According to r²SCAN on HSE06 geometries, C on O's site next to interstitial Cu in alpha-quartz SiO2 (P3221) (charge +1, spin 1, about C1 symmetry, nucleus: O with 2 Si at 1.61 to 1.62 Å, 2.7 Å from the atom with the most spin) (remark: the ground state is unsure; in a test radical the isotropic part was over 25% off the all-electron value) has an isotropic ¹⁷O HFCC of -12.8 MHz and an A_dip(¹⁷O) (A∥ = A_iso + 2A_dip) of -2.63 MHz.
At the DD-PBE0 on HSE06 geometries level, a H interstitial defect (H_i) in monoclinic hafnium(IV) oxide (charge 0, spin 1/2, about C1 symmetry, nucleus: O with 3 Hf at 2.05 to 2.14 Å and 1 H at 2.18 Å, 2.18 Å from the atom with the most spin) (remark: this charge is never the stable one) shows an isotropic ¹⁷O HFCC of -17.0 MHz, an A_dip(¹⁷O) (A∥ = A_iso + 2A_dip) of -4.82 MHz, an electric quadrupole interaction constant eQV_zz/h of O-17 of -0.66 MHz and a ∫(ρ↑ − ρ↓) dV over the atom's Voronoi cell of 0.027 electrons.
According to r²SCAN on HSE06 geometries, a Cu substitutional on Ti (Cu_Ti) in rutile (titanium(IV) oxide) (charge 0, spin 3/2, about C1 symmetry, nucleus: O with 3 Ti at 1.91 to 2.00 Å, 3.54 Å from the atom with the most spin, mean of 2 alike) (remark: a lower, rearranged state exists; in a test radical the isotropic part was over 25% off the all-electron value) has an isotropic ¹⁷O HFCC of -2.53 MHz and an A_dip(¹⁷O) (A∥ = A_iso + 2A_dip) of -2.05 MHz.
At the r²SCAN on HSE06 geometries level, the O vacancy paired with the Al vacancy (V_O–V_Al) in theta-aluminum(III) oxide (charge +1, spin 1, on the Al site with 4 O at a mean 1.77 Å and the O site with 3 Al at a mean 1.83 Å, about C1 symmetry, nucleus: O with 4 Al at 1.80 to 2.03 Å, 2.63 Å from the atom with the most spin) (remark: in a test radical the isotropic part was over 25% off the all-electron value) shows an isotropic ¹⁷O HFCC of -4.12 MHz and an A_dip(¹⁷O) (A∥ = A_iso + 2A_dip) of -3.25 MHz.
According to r²SCAN on HSE06 geometries, an O self-interstitial paired with a Sn substitutional on Ga (O_i–Sn_Ga) in indium gallium zinc oxide (P2/m, No. 10) (Ga and Zn ordered in rows, charge 0, spin 1/2, about C1 symmetry, nucleus: O with 1 Ga at 1.96 Å and 3 In at 2.14 to 2.32 Å, 2.38 Å from the atom with the most spin) (remark: this charge is never the stable one; in a test radical the isotropic part was over 25% off the all-electron value) has an isotropic ¹⁷O HFCC of -35.2 MHz and an A_dip(¹⁷O) (A∥ = A_iso + 2A_dip) of -17.8 MHz.